Calculated properties

| formula | theory | depth of the (+/−) level [eV] | defect correlation energy U [eV] |
|---|---|---|---|
| germanium in Al48N48 | VASP (PBEsol, Makov-Payne) | 0.523 | -0.685 |